DFT results

compound, space group, case, functional, remark, result
ordered Ge0.3Si0.7, #5, "tin substituting for germanium (Sn_Ge) (site 1 of 2), 1-in-9 replacement", PBE, -, a 12.46 Å; b 5.573 Å; cell length c 8.811 Å; average distance from the dopant site to its 4 nearest neighbors 2.569 Å; ΔV_atom/V_atom 1.628 %
MoSiAs, #129, "aluminum substituting for silicon (Al_Si), 1-in-8 replacement", r2SCAN, -, electronic DOS in a window of about ±0.4 eV centered on the Fermi energy 0.487 states/eV per atom
Si4GeSn3, R3m, "neutral Sn-on-Si antisite (site 4 of 4), 32-atom cell", LDA, -, electronic DOS in a window of about ±0.4 eV centered on the Fermi energy 0.073 states/eV per atom
Li2AuGa (110) surface, #216, film thickness 4.4 Å, LDA, doubtful: it includes the strain energy of another functional's geometry, surface energy σ 1.02 J m-2
Cd4S3Se, P3m1, "neutral Se-on-S antisite (site 1 of 3), 32-atom cell", PBE0@PBE, -, theoretical largest E_g near the Fermi energy 2.398 eV; theoretical HOMO-LUMO gap 2.398 eV
delta-WN, -, -, PBE+rVV10L, -, electronic DOS in a window of about ±0.2 eV centered on the Fermi energy 0.518 states/eV per atom; mean Fermi velocity ⟨v_F⟩ 6.993 10⁵ m/s
TiNb2MoSi8, #21, -, optB88-vdW, -, electronic DOS in a window of about ±0.4 eV centered on the Fermi energy 0.365 states/eV per atom
BiSbBr6, #146, -, optB88-vdW, -, lowest ω_opt(Γ) (< 0 if imaginary) 38.94 cm^-1
Y2GaN3, #146, -, PBEsol, -, volume per atom 15.2 Å³/atom
NaLiNb2Br12, Pc, -, r²SCAN+rVV10, -, theoretical E_g (direct) 1.700 eV
Nb2W3, I4/mmm, "neutral W vacancy (next to 4 Nb and 4 W), 25-atom cell, W-rich", PET-OMAD-S (machine-learned potential), -, E_f 3.25 eV
NbWAlC, #187, "neutral aluminum vacancy (V_Al) (next to 6 Al and 6 Nb), 32-atom cell, μ_i = μ_i(pure element)", PBE, doubtful, E_f 2.87 eV